[r2SCAN+rVV10 with HSE06 band edges] cubic CeO2(110) covered by tetragonal AgAuF4(110): hole barrier from the film into the substrate = -0.264 eV, electron barrier from the substrate into the film = -1.44 eV
[r2SCAN meta-GGA] Y2Ni3Si5 [Ibam], (101) surface, no spin: surface energy σ = 1.48 J/m^2
[r2SCAN+rVV10 with HSE06 band edges] R-3m YOF(01-12) on R-3m BaNiF6(10-10): hole barrier from the film into the substrate = 2.63 eV, electron barrier from the substrate into the film = 5.31 eV
[r2SCAN+rVV10] orthorhombic Rb2S3(110)/cubic Si(111): shortest distance across the interface = 2.24 Å
[r2SCAN+rVV10 with HSE06 band edges] Cu(111)/monolayer MoS2 junction (remark: this method failed a lab check: a barrier's change between two contacts, against spectra): φ_Bn = 0.493 eV, φ_Bp = 1.58 eV
[r2SCAN+rVV10 with HSE06 band edges] cubic TiN(100) on top of tetragonal Dy2O2Te(101) (remark: this method failed a lab check: a barrier's change between two metals on one substrate; 4f levels left out): φ_Bn = 0.466 eV, φ_Bp = 1.20 eV
[r2SCAN+rVV10] t-HfO2(100)/β-TeO3(11-20), coincidence cell 2: work of separation = 1.96 J/m^2, shortest distance across the interface = 1.84 Å, dipole potential step across the interface = -1.49 eV
[r2SCAN with HSE06 band edges] Hf3Si2 deposited on InP(110) (remark: this method failed a lab check: a barrier's change between two contacts on one III–V crystal; this method failed a lab check: a barrier's change between two nitrides or other such compounds on Si or Ge): φ_Bn = 0.321 eV, φ_Bp = 1.02 eV
[r2SCAN+rVV10 with HSE06 band edges] tetragonal CuInSe2(110) covered by cubic Na2S(110): hole barrier from the film into the substrate = -1.47 eV, electron barrier from the substrate into the film = 1.37 eV
[r2SCAN+rVV10 with HSE06 band edges] Cmc21 Rb2S3(100) on Fm-3m MgS(100): hole barrier from the film into the substrate = 0.487 eV, electron barrier from the substrate into the film = -0.953 eV
[r2SCAN with hybrid band edges] a-B0.8Sr0.2O1.4/4H-SiC gate stack (remark: a learned potential made the glass): hole barrier from the semiconductor into the insulator = 3.13 eV
[r2SCAN+rVV10] tetragonal CuAl2(211)/monoclinic ScAl3N4(010) [wurtzite (11-20)]: shortest distance across the interface = 1.84 Å, dipole potential step across the interface = 1.23 eV
[r2SCAN+rVV10] Pm-3m HfRu(100) on P-421m BaS3(001): shortest distance across the interface = 2.55 Å, dipole potential step across the interface = 0.0204 eV
[r2SCAN+rVV10] tetragonal WSi2(101)/rhombohedral PdCoO2(01-12): work of separation = 2.25 J/m^2, shortest distance across the interface = 1.70 Å, work function of the film minus that of the substrate = 0.0609 eV
[r2SCAN+rVV10] matlockite-type BaHCl(001)/cubic Ge(100): work of separation = 0.420 J/m^2, shortest distance across the interface = 2.57 Å, dipole potential step across the interface = -0.801 eV
[r2SCAN+rVV10 with HSE06 band edges] I4/mmm In(110) on I222 Ag2BaSnS4(001) (remark: this method failed a lab check: a barrier's change between two metals on one substrate): φ_Bn = 0.558 eV, φ_Bp = 0.763 eV